Simulation summary

r2SCAN predicts that AsGaSc2 (space group Cmcm) has an EFG V_zz (Ga) of -3.68 ×10²¹ V/m², a gallium electric field gradient (EFG) asymmetry parameter of 0.41, an absolute value of eQV_zz/h at the gallium nucleus of 15.2 MHz, a highest Ga NQR frequency of 7.83 MHz, an EFG V_zz (As) of -4.12 ×10²¹ V/m² and an arsenic electric field gradient (EFG) asymmetry parameter of 0.15.
r2SCAN gives AgBa2MgZn2 (space group Ibam) an EFG V_zz (Ba) of 2.91 ×10²¹ V/m², a barium electric field gradient (EFG) asymmetry parameter of 0.57, an absolute value of eQV_zz/h at the barium nucleus of 16.6 MHz, a highest Ba NQR frequency of 8.75 MHz, an EFG V_zz (Mg) of 1.19 ×10²¹ V/m² and a magnesium electric field gradient (EFG) asymmetry parameter of 0.92.
r2SCAN predicts that AuHoNi4 (space group F-43m) has an EFG V_zz (Ho) of 0.00 ×10²¹ V/m², an EFG V_zz (Ni) of 0.26 ×10²¹ V/m², a nickel electric field gradient (EFG) asymmetry parameter of 0.00, an absolute value of eQV_zz/h at the nickel nucleus of 1.01 MHz, a highest Ni NQR frequency of 0.503 MHz and an EFG V_zz (Au) of 0.00 ×10²¹ V/m².
r2SCAN gives ZrTa3B4 (space group Pmm2) an EFG V_zz (Zr) of -2.57 ×10²¹ V/m², a zirconium electric field gradient (EFG) asymmetry parameter of 0.61, an absolute value of eQV_zz/h at the zirconium nucleus of 11.0 MHz and a highest Zr NQR frequency of 3.09 MHz.
r2SCAN gives Mn5Al2B2 (space group Cmce) an EFG V_zz (Al) of 2.23 ×10²¹ V/m², an aluminum electric field gradient (EFG) asymmetry parameter of 0.85, an absolute value of eQV_zz/h at the aluminum nucleus of 7.90 MHz, a highest Al NQR frequency of 2.14 MHz, an EFG V_zz (B) of 0.16 ×10²¹ V/m² and a boron electric field gradient (EFG) asymmetry parameter of 0.18.
r2SCAN+rVV10 predicts that CsAuS (space group Cmcm) has an EFG V_zz (Cs) of -10.7 ×10²¹ V/m², a cesium electric field gradient (EFG) asymmetry parameter of 0.77, an absolute value of eQV_zz/h at the cesium nucleus of 0.884 MHz, a highest Cs NQR frequency of 0.178 MHz, an EFG V_zz (S) of -12.1 ×10²¹ V/m² and a sulfur electric field gradient (EFG) asymmetry parameter of 0.23.
r2SCAN predicts that BaSiF6 (space group R-3m) has an EFG V_zz (F) of 11.9 ×10²¹ V/m² and a fluorine electric field gradient (EFG) asymmetry parameter of 0.30.
r2SCAN gives PdTeSe (space group P21/m) an EFG V_zz (Te) of 17.7 ×10²¹ V/m², a tellurium electric field gradient (EFG) asymmetry parameter of 0.26, an EFG V_zz (Se) of 10.1 ×10²¹ V/m² and a selenium electric field gradient (EFG) asymmetry parameter of 0.41.
r2SCAN+rVV10 gives LaCm3O4Br4 (space group Amm2) an EFG V_zz (La) of 7.64 ×10²¹ V/m², a lanthanum electric field gradient (EFG) asymmetry parameter of 0.19, an absolute value of eQV_zz/h at the lanthanum nucleus of 38.1 MHz and a highest La NQR frequency of 8.13 MHz.
r2SCAN predicts that PtSi2 (space group Pnnm) has an EFG V_zz (Si) of 4.25 ×10²¹ V/m² and a silicon electric field gradient (EFG) asymmetry parameter of 0.45.
r2SCAN gives MoO6Sr2Zn (space group I4/m) an EFG V_zz (Sr) of -4.48 ×10²¹ V/m², a strontium electric field gradient (EFG) asymmetry parameter of 0.00, an absolute value of eQV_zz/h at the strontium nucleus of 33.0 MHz, a highest Sr NQR frequency of 5.50 MHz, an EFG V_zz (Zn) of 0.65 ×10²¹ V/m² and a zinc electric field gradient (EFG) asymmetry parameter of 0.00.
r2SCAN predicts that RhY2Zn (space group Amm2) has an EFG V_zz (Rh) of 4.86 ×10²¹ V/m², a rhodium electric field gradient (EFG) asymmetry parameter of 0.80, an EFG V_zz (Zn) of 4.46 ×10²¹ V/m², a zinc electric field gradient (EFG) asymmetry parameter of 0.75, an absolute value of eQV_zz/h at the zinc nucleus of 13.2 MHz and a highest Zn NQR frequency of 3.62 MHz.
r2SCAN predicts that Bi3La2Rh4 (space group Cmce) has an EFG V_zz (La) of 8.34 ×10²¹ V/m², a lanthanum electric field gradient (EFG) asymmetry parameter of 0.51, an absolute value of eQV_zz/h at the lanthanum nucleus of 41.6 MHz and a highest La NQR frequency of 8.67 MHz.
r2SCAN predicts that ScNbZn17 (space group R3m) has an EFG V_zz (Sc) of 0.75 ×10²¹ V/m², a scandium electric field gradient (EFG) asymmetry parameter of 0.00, an absolute value of eQV_zz/h at the scandium nucleus of 3.97 MHz, a highest Sc NQR frequency of 0.850 MHz, an EFG V_zz (Nb) of 1.54 ×10²¹ V/m² and a niobium electric field gradient (EFG) asymmetry parameter of 0.00.
r2SCAN gives CaCrH5 (space group Pnma) an EFG V_zz (Ca) of 0.86 ×10²¹ V/m², a calcium electric field gradient (EFG) asymmetry parameter of 0.05, an absolute value of eQV_zz/h at the calcium nucleus of 0.850 MHz, a highest Ca NQR frequency of 0.182 MHz, an EFG V_zz (Cr) of -1.95 ×10²¹ V/m² and a chromium electric field gradient (EFG) asymmetry parameter of 0.93.
r2SCAN gives Rh5SnGe (space group P4/mmm) an EFG V_zz (Sn) of -2.45 ×10²¹ V/m², a tin electric field gradient (EFG) asymmetry parameter of 0.00, an EFG V_zz (Ge) of 3.38 ×10²¹ V/m², a germanium electric field gradient (EFG) asymmetry parameter of 0.00, an absolute value of eQV_zz/h at the germanium nucleus of 16.0 MHz and a highest Ge NQR frequency of 2.67 MHz.
r2SCAN+rVV10 gives RbYZnSe3 (space group Cmcm) an EFG V_zz (Zn) of -3.80 ×10²¹ V/m², a zinc electric field gradient (EFG) asymmetry parameter of 0.28, an absolute value of eQV_zz/h at the zinc nucleus of 11.2 MHz and a highest Zn NQR frequency of 3.31 MHz.
r2SCAN predicts that CaRh2P2 (space group P3221) has an EFG V_zz (Ca) of -1.70 ×10²¹ V/m², a calcium electric field gradient (EFG) asymmetry parameter of 0.42, an absolute value of eQV_zz/h at the calcium nucleus of 1.68 MHz, a highest Ca NQR frequency of 0.354 MHz, an EFG V_zz (P) of -3.03 ×10²¹ V/m² and a phosphorus electric field gradient (EFG) asymmetry parameter of 0.46.
r2SCAN gives Cu2PdSiS4 (space group I-42m) an EFG V_zz (S) of 7.46 ×10²¹ V/m², a sulfur electric field gradient (EFG) asymmetry parameter of 0.73, an absolute value of eQV_zz/h at the sulfur nucleus of 12.5 MHz and a highest S NQR frequency of 6.79 MHz.
r2SCAN+U predicts that KFePdO4 (space group P2/m) has an EFG V_zz (K) of -4.98 ×10²¹ V/m², a potassium electric field gradient (EFG) asymmetry parameter of 0.49, an absolute value of eQV_zz/h at the potassium nucleus of 7.27 MHz, a highest K NQR frequency of 3.78 MHz, an EFG V_zz (Fe) of 4.58 ×10²¹ V/m² and an iron electric field gradient (EFG) asymmetry parameter of 0.17.
r2SCAN predicts that K2PdF5 (space group P4/mmm) has an EFG V_zz (K) of 1.63 ×10²¹ V/m², a potassium electric field gradient (EFG) asymmetry parameter of 0.73, an absolute value of eQV_zz/h at the potassium nucleus of 2.38 MHz and a highest K NQR frequency of 1.29 MHz.
r2SCAN+U gives TlNiP3O9 (space group R3) an EFG V_zz (P) of -8.20 ×10²¹ V/m² and a phosphorus electric field gradient (EFG) asymmetry parameter of 0.43.
r2SCAN+U+rVV10 gives Cl5CsMnZn (space group C2/c) an EFG V_zz (Cs) of 6.73 ×10²¹ V/m², a cesium electric field gradient (EFG) asymmetry parameter of 0.16, an absolute value of eQV_zz/h at the cesium nucleus of 0.558 MHz, a highest Cs NQR frequency of 0.119 MHz, an EFG V_zz (Zn) of -1.04 ×10²¹ V/m² and a zinc electric field gradient (EFG) asymmetry parameter of 0.51.
r2SCAN gives tungsten(VI) oxide (WO3) (space group P21/c) an EFG V_zz (W) of 17.6 ×10²¹ V/m² and a tungsten electric field gradient (EFG) asymmetry parameter of 0.34.